Relaxed structures from a DFT study of these cases:
- an O vacancy with added F near the interface of amorphous SiO2 on β-Ga2O3(-201)
- an O vacancy near the interface of amorphous SiO2 on β-Ga2O3(-201)

They can include metastable forms and reference structures, such as a clean host or a free molecule. Learned potentials proposed many of the starting structures, and made any amorphous part.

A periodic cell (FGa60O156Si33, charge -1), relaxed in HSE06:
250
Lattice="10.5862 0 0 0.3246 10.5813 0 0 0 27.0751" pbc="T T T"
Ga 3.963 6.862 0.338
Ga 7.94 0.654 0.444
Ga 10.186 2.933 0.677
Ga 1.668 4.795 0.698
O 9.729 1.15 0.872
O 3.415 5.188 0.898
O 5.709 7.21 0.87
O 7.953 9.443 0.887
O 2.035 0.286 1.132
O 1.374 3.033 1.054
O 8.846 6.591 1.159
O 10.645 8.925 1.249
Ga 6.284 8.866 1.298
O 2.933 8.032 1.408
O 6.879 1.684 1.475
O 4.066 2.409 1.488
O 6.229 4.509 1.478
O 5.07 10.151 1.535
O 9 3.908 1.607
O 0.721 6.034 1.656
Ga 4.492 4.121 2.233
Ga 0.069 0.089 2.28
Ga 6.515 6.143 2.319
Ga 8.945 8.471 2.27
Ga 5.251 1.245 2.365
Ga 2.414 2.122 2.373
Ga 7.372 3.285 2.351
Ga 1.385 7.574 2.45
Ga 3.446 9.645 2.404
Ga 9.615 5.494 2.606
O 7.109 8.023 2.952
O 9.434 10.076 3.248
O 0.73 1.551 3.268
O 1.618 9.348 3.325
O 3.402 0.772 3.447
O 2.904 3.694 3.386
O 5.004 5.726 3.37
O 9.983 7.321 3.438
O 5.715 2.915 3.482
O 7.873 5.333 3.477
O 6.299 0.123 3.65
O 8.487 2.293 3.667
O 10.68 4.383 3.722
O 4.46 8.568 3.663
O 2.251 6.54 3.771
Ga 7.968 0.627 4.185
Ga 10.184 2.689 4.211
Ga 1.796 4.828 4.252
Ga 3.969 6.905 4.258
Ga 6.114 9.071 4.251
Ga 1.491 9.448 5.236
Ga 3.356 0.959 5.301
Ga 5.552 3.093 5.296
Ga 7.728 5.236 5.324
Ga 9.896 7.347 5.31
O 0.999 7.786 5.84
O 3.175 9.854 5.827
O 5.045 1.411 5.858
O 7.247 3.557 5.868
O 9.433 5.661 5.869
O 0.007 0.065 6.009
O 6.54 6.431 6.029
O 8.688 8.535 5.997
O 7.848 0.73 6.054
O 2.207 2.161 6.077
O 10.06 2.824 6.072
O 4.393 4.275 6.083
O 1.643 4.93 6.101
O 3.806 7.045 6.097
O 5.973 9.172 6.071
Ga 6.052 0.378 7.124
Ga 0.65 1.581 7.104
Ga 8.263 2.471 7.1
Ga 2.852 3.685 7.123
Ga 10.47 4.562 7.108
Ga 5.01 5.811 7.105
Ga 2.048 6.686 7.089
Ga 7.161 7.943 7.099
Ga 4.193 8.819 7.114
Ga 9.349 10.069 7.054
O 9.46 1.243 8.109
O 6.712 1.901 8.136
O 8.91 3.987 8.134
O 3.241 5.438 8.118
O 0.499 6.105 8.102
O 5.409 7.569 8.086
O 2.644 8.225 8.091
O 7.578 9.692 8.069
O 4.812 10.372 8.091
O 1.069 3.334 8.153
O 10.39 8.96 8.224
O 1.677 0.497 8.305
O 6.067 4.737 8.306
O 8.224 6.83 8.268
O 3.888 2.623 8.351
Ga 9.909 7.297 8.822
Ga 7.741 5.17 8.904
Ga 1.478 9.41 8.86
Ga 3.348 0.961 8.96
Ga 5.558 3.087 8.964
Ga 7.449 9.804 9.947
Ga 9.324 1.364 9.998
Ga 0.952 3.426 10.04
Ga 3.114 5.542 9.981
Ga 5.264 7.684 9.956
O 6.994 8.08 10.383
O 9.17 10.234 10.369
O 4.812 5.984 10.457
O 0.43 1.766 10.556
O 2.634 3.885 10.584
O 9.818 7.306 10.663
O 4.181 8.923 10.68
O 1.315 9.42 10.685
O 5.992 0.348 10.794
O 3.166 1.155 10.769
O 5.542 3.252 10.81
O 7.647 5.219 10.765
O 2.02 6.776 10.777
O 10.35 4.567 10.923
O 8.199 2.4 11.063
Ga 7.982 7.024 11.595
Ga 10.226 9.197 11.608
Ga 0.462 6.192 11.695
Ga 2.692 8.382 11.75
Ga 5.745 4.938 11.783
Ga 1.497 0.729 11.9
Ga 6.504 1.827 11.91
Ga 8.759 4.042 11.923
Ga 4.681 10.464 11.942
Ga 3.607 2.803 11.97
O 8.647 8.649 12.421
O 10.402 0.174 12.62
O 6.371 6.486 12.622
O 4.83 1.591 12.742
O 2.953 10.026 12.664
O 4.202 4.437 12.809
O 0.706 7.873 12.828
O 1.972 2.326 12.891
O 8.999 5.954 12.909
O 1.425 5.159 12.973
O 3.664 7.301 13.023
O 7.02 3.721 13.099
O 5.699 9.369 13.17
O 7.531 0.724 13.282
O 9.715 3.033 13.302
Ga 9.262 1.261 13.485
Ga 7.473 9.505 13.493
Ga 3.09 5.692 13.556
Ga 0.862 3.544 13.687
Ga 5.397 7.637 13.733
Si 8.458 6.585 14.383
Si 0.589 7.892 14.471
O 7.432 7.859 14.498
Si 7.014 3.907 14.747
O 1.701 6.84 15.018
O 9.817 7.202 15.025
O 0.881 9.381 14.956
O 7.846 5.259 15.12
O 9.393 0.695 15.352
O 7.614 2.563 15.44
O 5.529 4.04 15.376
O 0.798 4.185 15.399
O 4.944 7.268 15.449
O 3.191 5.157 15.647
Si 1.556 5.483 15.923
Si 0.503 10.442 16.142
O 1.307 1.073 16.179
Si 8.193 1.34 16.318
O 3.382 2.754 16.341
Si 4.26 4.097 16.348
Si 5.024 8.03 16.827
O 7.089 0.298 16.858
O 4.085 9.361 16.917
Si 2.246 1.941 17.173
O 6.549 8.475 17.23
O 1.022 5.925 17.344
O 10.604 9.809 17.438
O 8.987 1.9 17.57
O 4.687 4.548 17.851
O 4.445 7.104 18.041
Si 6.967 9.808 18.037
O 1.41 2.955 18.127
O 3.132 1.057 18.168
O 8.318 4.275 18.253
Si 4.014 10.156 18.333
Si 8.618 2.804 18.82
Si 5.06 5.837 18.8
Si 0.416 6.259 18.797
O 9.393 6.556 18.82
O 5.588 10.279 18.804
O 6.653 6.115 18.917
O 8.143 9.559 19.125
Si 8.143 5.585 19.185
O 2.927 9.469 19.301
O 1.258 7.457 19.395
O 7.317 2.274 19.638
Si 0.808 3.363 19.569
O 0.719 4.961 19.698
O 9.909 2.777 19.766
Si 1.596 8.898 19.994
O 10.817 9.762 20.026
O 4.428 5.697 20.285
Si 9.236 9.723 20.319
O 8.237 5.149 20.736
O 1.654 2.82 20.797
O 8.629 0.554 21.038
Si 7.493 1.66 21.142
O 8.987 8.59 21.485
O 2.028 8.711 21.543
F 4.718 9.805 21.48
O 6.133 1.062 21.72
O 3.602 1.675 21.857
Si 4.553 5.282 21.854
Si 7.607 4.425 22.032
O 6 4.582 22.028
Si 2.563 2.872 22.102
O 7.967 2.859 22.098
Si 4.701 0.585 22.203
O 3.372 4.25 22.216
O 4.397 6.492 22.92
Si 1.658 9.206 23.006
O 1.098 0.224 23.114
Si 9.257 8.681 23.084
O 8.305 5.062 23.317
O 1.656 2.695 23.448
O 0.26 8.489 23.44
O 8.784 10.155 23.59
O 4.583 0.299 23.781
O 8.393 7.586 23.881
O 2.955 8.971 23.935
Si 0.981 1.423 24.185
Si 7.866 6.153 24.405
Si 4.914 6.873 24.425
O 5.392 8.435 24.502
O 10.001 1.532 24.59
O 6.284 6.057 24.623
Si 4.306 9.611 24.569
Si 8.877 0.385 24.917
O 1.749 1.185 25.608
O 3.856 6.651 25.609
O 7.7 1.046 25.763
O 8.48 5.751 25.815
O 9.778 9.796 25.912
O 4.02 10.104 26.093
O 10.549 7.266 26.294
O 1.65 9.263 26.28
Si 2.547 10.567 26.598
O 10.598 4.67 26.741
Si 10.768 8.803 26.668
Si 9.639 6.046 26.865

A periodic cell (FGa60O156Si33, charge -1), relaxed in HSE06:
250
Lattice="10.5862 0 0 0.3246 10.5813 0 0 0 27.0751" pbc="T T T"
Ga 7.951 0.687 0.432
Ga 3.971 6.893 0.355
Ga 10.194 2.973 0.678
Ga 1.678 4.828 0.701
O 9.735 1.191 0.873
O 3.422 5.222 0.922
O 5.719 7.244 0.878
O 7.963 9.479 0.887
O 2.054 0.321 1.115
O 1.384 3.067 1.053
O 8.858 6.645 1.193
Ga 6.296 8.902 1.297
O 10.659 8.963 1.254
O 2.939 8.066 1.415
O 6.891 1.718 1.466
O 4.078 2.445 1.484
O 6.24 4.547 1.481
O 5.08 10.186 1.532
O 9.01 3.953 1.61
O 0.721 6.072 1.649
Ga 4.503 4.154 2.237
Ga 0.071 0.126 2.278
Ga 7.382 3.318 2.344
Ga 6.526 6.18 2.325
Ga 8.953 8.502 2.271
Ga 5.263 1.279 2.356
Ga 2.425 2.153 2.366
Ga 3.452 9.683 2.396
Ga 1.387 7.612 2.453
Ga 9.622 5.532 2.626
O 7.116 8.063 2.958
O 0.738 1.585 3.265
O 1.625 9.388 3.324
O 9.439 10.111 3.25
O 3.408 0.806 3.442
O 2.916 3.721 3.39
O 5.014 5.762 3.375
O 10.001 7.361 3.447
O 5.726 2.949 3.477
O 7.882 5.373 3.486
O 6.303 0.164 3.649
O 8.494 2.33 3.664
O 10.691 4.416 3.724
O 4.464 8.609 3.662
O 2.256 6.573 3.768
Ga 7.972 0.664 4.182
Ga 10.192 2.722 4.209
Ga 1.809 4.859 4.249
Ga 6.118 9.11 4.249
Ga 3.974 6.944 4.251
Ga 1.494 9.492 5.23
Ga 3.36 0.997 5.294
Ga 5.556 3.13 5.289
Ga 7.733 5.274 5.33
Ga 9.9 7.389 5.314
O 1.004 7.831 5.839
O 3.176 9.895 5.827
O 5.047 1.451 5.856
O 7.248 3.595 5.869
O 9.438 5.702 5.871
O 0.007 0.107 6.006
O 6.543 6.47 6.029
O 8.689 8.575 5.999
O 7.847 0.771 6.054
O 2.21 2.199 6.068
O 10.06 2.863 6.069
O 4.398 4.313 6.074
O 1.648 4.969 6.096
O 3.81 7.086 6.091
O 5.976 9.211 6.07
Ga 6.054 0.42 7.124
Ga 0.651 1.623 7.097
Ga 8.262 2.512 7.1
Ga 2.856 3.72 7.111
Ga 10.472 4.6 7.105
Ga 5.016 5.848 7.097
Ga 2.052 6.727 7.075
Ga 7.159 7.984 7.098
Ga 4.196 8.857 7.109
Ga 9.346 10.114 7.05
O 9.459 1.286 8.109
O 6.712 1.942 8.143
O 1.071 3.372 8.142
O 8.907 4.029 8.127
O 3.246 5.476 8.1
O 0.505 6.147 8.098
O 5.408 7.607 8.082
O 2.646 8.261 8.09
O 7.578 9.733 8.073
O 4.813 10.412 8.085
O 10.387 9.005 8.213
O 1.678 0.541 8.301
O 3.89 2.664 8.345
O 6.064 4.776 8.312
O 8.218 6.867 8.265
Ga 9.904 7.34 8.798
Ga 1.476 9.453 8.839
Ga 7.741 5.207 8.91
Ga 3.352 1 8.954
Ga 5.555 3.127 8.971
Ga 9.318 1.409 9.997
Ga 0.944 3.466 10.028
Ga 3.117 5.574 9.951
Ga 5.259 7.726 9.951
Ga 7.452 9.844 9.954
O 6.988 8.12 10.382
O 9.175 10.278 10.373
O 4.803 6.029 10.464
O 0.426 1.805 10.556
O 2.627 3.927 10.569
O 9.81 7.362 10.64
O 4.185 8.988 10.649
O 1.31 9.451 10.667
O 6.001 0.389 10.807
O 3.179 1.204 10.76
O 5.517 3.294 10.823
O 10.3 4.604 10.845
O 7.625 5.258 10.77
O 2.035 6.787 10.801
O 8.191 2.442 11.07
Ga 0.403 6.229 11.634
Ga 7.961 7.066 11.603
Ga 10.231 9.242 11.614
Ga 2.687 8.462 11.706
Ga 5.744 4.978 11.796
Ga 1.507 0.784 11.893
Ga 6.516 1.861 11.936
Ga 3.623 2.838 11.947
Ga 8.758 4.081 11.924
Ga 4.701 10.502 11.951
O 8.654 8.681 12.411
O 10.425 0.204 12.633
O 6.365 6.527 12.633
O 2.963 10.083 12.648
O 4.838 1.632 12.752
O 4.153 4.508 12.808
O 0.747 7.898 12.818
O 1.991 2.363 12.868
O 1.323 5.165 12.882
O 9.008 5.984 12.881
O 3.677 7.403 12.966
O 7 3.759 13.113
O 5.722 9.395 13.185
O 7.553 0.742 13.285
O 9.729 3.069 13.305
Ga 2.966 5.812 13.271
Ga 9.279 1.293 13.496
Ga 7.498 9.522 13.518
Ga 0.886 3.557 13.69
Ga 5.391 7.666 13.748
Si 8.519 6.598 14.388
Si 0.688 7.851 14.465
O 7.505 7.877 14.515
Si 7.017 3.94 14.77
O 1.831 6.74 14.922
O 9.911 7.164 15
O 0.956 9.328 15.009
O 7.91 5.266 15.112
O 9.445 0.721 15.35
O 7.617 2.569 15.424
O 5.556 4.135 15.433
O 1.027 4.157 15.387
O 4.976 7.281 15.455
Si 1.673 5.48 16.004
O 1.397 1.098 16.094
Si 0.584 10.472 16.129
O 3.253 5.24 16.23
Si 8.236 1.368 16.319
O 3.546 2.728 16.375
Si 4.367 4.108 16.528
O 7.16 0.3 16.866
Si 5.071 7.981 16.866
O 4.09 9.279 16.991
Si 2.331 1.945 17.122
O 0.824 6.041 17.226
O 6.59 8.476 17.239
O 9.013 1.996 17.544
O 10.692 9.93 17.468
O 4.972 4.427 18.015
Si 7.013 9.813 18.04
O 3.128 1.016 18.148
O 1.489 2.978 18.056
O 4.569 7.008 18.072
O 8.421 4.359 18.345
Si 4.049 10.141 18.365
Si 8.699 2.856 18.84
Si 0.443 6.318 18.761
O 5.634 10.302 18.795
Si 5.186 5.788 18.904
O 9.443 6.659 18.956
O 6.747 6.164 19.13
O 8.187 9.558 19.128
Si 8.244 5.634 19.326
O 1.377 7.471 19.317
O 3.006 9.493 19.406
Si 0.903 3.389 19.503
O 0.793 4.987 19.593
O 7.409 2.313 19.665
O 10.021 2.77 19.744
Si 1.653 8.88 20.017
O 10.854 9.714 20.052
Si 9.27 9.703 20.334
O 4.464 5.662 20.352
O 1.791 2.9 20.723
O 8.406 5.142 20.855
O 8.659 0.535 21.051
Si 7.55 1.667 21.157
O 9.003 8.575 21.502
F 4.889 9.716 21.5
O 2.034 8.633 21.572
O 6.152 1.122 21.708
O 3.568 1.523 21.808
Si 4.632 5.232 21.907
Si 2.635 2.808 22.066
O 8.047 2.833 22.145
Si 7.713 4.406 22.111
O 6.115 4.609 22.059
Si 4.757 0.537 22.187
O 3.538 4.112 22.283
O 4.404 6.438 22.964
Si 1.666 9.167 23.023
O 1.087 0.182 23.104
Si 9.267 8.659 23.102
O 1.67 2.652 23.375
O 8.365 5.004 23.439
O 0.267 8.459 23.472
O 8.79 10.134 23.604
O 4.636 0.278 23.772
O 8.394 7.561 23.887
O 2.978 8.968 23.941
Si 0.991 1.406 24.147
Si 7.879 6.142 24.458
Si 4.926 6.854 24.454
O 5.406 8.416 24.521
O 10.014 1.536 24.559
Si 4.334 9.605 24.567
O 6.295 6.036 24.656
Si 8.889 0.398 24.907
O 1.765 1.192 25.575
O 3.859 6.651 25.634
O 7.716 1.07 25.75
O 8.465 5.8 25.894
O 9.797 9.831 25.925
O 4.041 10.121 26.085
O 10.559 7.297 26.309
O 1.67 9.281 26.281
Si 2.242 0.009 26.582
O 10.609 4.704 26.747
Si 10.786 8.835 26.673
Si 9.657 6.086 26.904

A periodic cell (Ga60O156Si33), relaxed in r2SCAN:
249
Lattice="10.5862 0 0 0.3246 10.5813 0 0 0 27.0751" pbc="T T T"
Ga 7.957 0.552 0.392
Ga 4.017 6.73 0.356
Ga 10.242 2.83 0.649
Ga 1.716 4.71 0.703
O 9.754 1.047 0.83
O 5.765 7.114 0.852
O 8.01 9.339 0.869
O 2.189 0.214 1.045
O 3.452 5.096 0.997
O 1.414 2.959 1.092
O 8.881 6.489 1.122
O 10.675 8.848 1.229
Ga 6.333 8.776 1.272
O 6.933 1.606 1.441
O 2.981 7.938 1.381
O 5.119 10.078 1.424
O 4.122 2.346 1.47
O 6.279 4.435 1.469
O 9.059 3.814 1.59
O 0.764 5.959 1.651
Ga 0.069 0.01 2.274
Ga 5.298 1.16 2.318
Ga 7.427 3.205 2.33
Ga 4.549 4.036 2.262
Ga 6.571 6.066 2.314
Ga 8.98 8.388 2.256
Ga 3.492 9.579 2.318
Ga 2.471 2.033 2.354
Ga 1.428 7.504 2.433
Ga 9.666 5.411 2.583
O 7.146 7.947 2.949
O 0.768 1.457 3.262
O 1.652 9.293 3.285
O 9.457 9.994 3.261
O 3.458 0.689 3.414
O 2.968 3.582 3.438
O 5.071 5.654 3.399
O 10.022 7.252 3.422
O 5.772 2.843 3.468
O 7.932 5.264 3.471
O 6.322 0.058 3.621
O 4.492 8.52 3.623
O 8.525 2.227 3.664
O 0.135 4.316 3.727
O 2.288 6.477 3.77
Ga 7.987 0.565 4.176
Ga 10.227 2.617 4.205
Ga 1.845 4.755 4.24
Ga 4.01 6.856 4.234
Ga 6.144 9.004 4.24
Ga 1.512 9.44 5.192
Ga 3.384 0.935 5.263
Ga 5.578 3.073 5.271
Ga 7.762 5.213 5.313
Ga 9.916 7.328 5.288
O 1.017 7.783 5.83
O 3.187 9.84 5.825
O 5.061 1.398 5.856
O 7.265 3.544 5.878
O 9.458 5.651 5.891
O 0.027 0.055 5.991
O 6.575 6.424 6.019
O 8.708 8.52 5.989
O 7.857 0.71 6.052
O 2.229 2.139 6.057
O 10.074 2.808 6.074
O 4.424 4.263 6.067
O 1.661 4.918 6.096
O 3.833 7.042 6.08
O 5.991 9.158 6.065
Ga 2.065 6.684 7.046
Ga 9.37 10.058 7.039
Ga 6.075 0.367 7.112
Ga 0.673 1.569 7.093
Ga 8.287 2.466 7.094
Ga 2.878 3.663 7.091
Ga 10.492 4.555 7.113
Ga 5.047 5.804 7.08
Ga 7.183 7.937 7.101
Ga 4.213 8.809 7.098
O 9.482 1.236 8.109
O 1.088 3.331 8.147
O 3.269 5.436 8.071
O 0.542 6.103 8.143
O 5.426 7.568 8.087
O 2.671 8.194 8.12
O 7.6 9.685 8.078
O 4.837 10.362 8.1
O 6.743 1.886 8.157
O 8.926 3.979 8.167
O 10.408 8.97 8.224
O 1.697 0.503 8.319
O 6.081 4.751 8.328
O 8.238 6.836 8.294
O 3.905 2.633 8.357
Ga 9.926 7.307 8.822
Ga 1.503 9.411 8.849
Ga 7.758 5.178 8.936
Ga 3.376 0.961 8.964
Ga 5.584 3.085 8.96
Ga 3.127 5.552 9.886
Ga 5.232 7.746 9.949
Ga 9.33 1.39 9.984
Ga 0.922 3.483 10.025
Ga 7.453 9.836 9.951
O 6.967 8.121 10.406
O 9.174 10.269 10.399
O 4.787 6.043 10.482
O 0.425 1.816 10.576
O 2.606 3.94 10.583
O 9.815 7.399 10.676
O 4.168 9.017 10.667
O 1.318 9.419 10.683
O 6.01 0.38 10.829
O 3.187 1.217 10.776
O 5.565 3.277 10.815
O 7.611 5.276 10.816
O 10.272 4.623 10.856
O 2.115 6.672 11.007
O 8.237 2.401 11.141
Ga 10.212 9.238 11.642
Ga 0.3 6.241 11.728
Ga 7.89 7.112 11.676
Ga 5.779 4.99 11.792
Ga 2.687 8.531 11.774
Ga 1.508 0.828 11.906
Ga 6.52 1.861 11.934
Ga 3.639 2.827 11.935
Ga 8.756 4.085 11.946
Ga 4.716 10.509 11.985
O 8.61 8.72 12.491
O 10.434 0.214 12.663
O 4.169 4.497 12.735
O 6.315 6.547 12.724
O 2.961 10.146 12.702
O 4.856 1.646 12.779
Ga 2.953 5.838 12.767
O 1.996 2.4 12.906
O 9.018 6.073 12.924
O 0.728 8.004 12.854
O 1.259 5.221 12.97
O 3.66 7.451 13.02
O 7.055 3.808 13.128
O 5.694 9.416 13.242
O 9.748 3.126 13.346
O 7.554 0.79 13.386
Ga 9.28 1.358 13.414
Ga 7.458 9.567 13.626
Ga 0.916 3.6 13.77
Ga 5.322 7.704 13.902
Si 8.506 6.695 14.435
Si 0.682 7.966 14.501
O 7.395 7.9 14.623
Si 7.057 4.033 14.777
O 1.792 6.893 14.95
O 9.852 7.377 15.035
O 0.97 9.451 15.105
O 7.965 5.334 15.158
O 9.587 0.93 15.418
O 5.572 4.26 15.365
O 7.651 2.688 15.502
O 0.986 4.245 15.463
O 4.68 7.628 15.606
Si 1.693 5.608 15.955
Si 0.285 0.056 16.129
O 3.263 5.315 16.18
Si 8.222 1.414 16.281
O 3.587 2.772 16.276
O 7.307 0.09 16.439
O 1.418 1.176 16.419
Si 4.369 4.183 16.443
Si 4.571 8.145 17.093
O 0.881 6.233 17.189
Si 2.52 2.072 17.263
O 5.859 9.058 17.431
O 3.328 9.144 17.506
O 10.57 9.976 17.453
O 8.725 1.78 17.759
Si 6.991 10.076 17.857
O 4.941 4.41 17.952
O 3.424 1.085 18.158
O 1.857 3.214 18.227
O 4.356 6.968 18.203
O 8.182 4.25 18.3
Si 0.256 6.564 18.618
O 9.217 6.593 18.611
O 6.189 0.799 18.684
Si 3.323 10.221 18.713
O 7.988 9.213 18.813
Si 8.76 2.885 18.907
Si 5.033 5.712 18.933
Si 0.442 9.618 18.984
O 6.585 6.159 19.123
O 0.696 8.028 19.125
Si 8.084 5.618 19.188
O 1.799 10.436 19.201
O 10.215 2.973 19.503
Si 1.036 3.759 19.522
O 0.795 5.356 19.545
O 4.195 9.873 20.059
O 9.975 10.177 20.074
O 7.73 2.471 20.186
Si 6.029 1.173 20.332
Si 8.466 9.601 20.323
O 4.333 5.372 20.366
O 8.421 5.232 20.728
O 1.668 3.459 20.942
O 7.096 0.048 20.965
O 8.617 8.36 21.364
O 2.76 1.207 21.491
O 8.261 2.729 21.535
Si 3.51 10.24 21.505
O 2.235 9.215 21.573
Si 7.766 4.302 21.876
O 6.178 4.415 21.886
Si 4.622 4.856 21.894
Si 2.452 2.665 22.082
O 3.76 3.566 22.361
Si 9.123 8.43 22.908
O 4.383 10.049 22.866
O 4.34 6.032 22.976
O 10.74 8.178 22.967
Si 1.531 8.999 23.012
O 8.365 4.682 23.311
O 1.519 2.499 23.416
O 8.799 9.916 23.491
O 1.288 10.501 23.546
O 8.383 7.284 23.755
O 2.684 8.378 23.963
Si 4.063 9.227 24.241
Si 0.823 1.331 24.289
Si 7.903 5.857 24.345
Si 4.902 6.543 24.429
O 5.244 8.149 24.412
O 9.81 1.458 24.542
O 6.323 5.795 24.578
Si 8.804 0.182 24.832
O 3.899 10.161 25.588
O 7.586 0.744 25.7
O 3.901 6.326 25.664
O 1.541 1.242 25.754
O 8.547 5.571 25.77
O 9.832 9.657 25.818
O 10.59 7.169 26.263
O 1.7 9.188 26.288
Si 2.566 10.54 26.483
Si 10.813 8.711 26.645
O 10.669 4.572 26.725
Si 9.683 5.94 26.829
